First-principles data

According to DFT-r2SCAN, SrLuSi4N7 (space group P63mc) has a closest Si–N contact distance of 1.70 angstrom, a closest Lu–N contact distance of 2.26 angstrom and a closest Sr–N contact distance of 2.93 angstrom. At the DFT-r2SCAN level, Pt15Mg4Y (space group P4/mmm) shows a closest Mg–Pt contact distance of 2.77 angstrom, a nearest-neighbour Pt–Pt distance of 2.77 angstrom and a closest Y–Pt contact distance of 2.81 angstrom.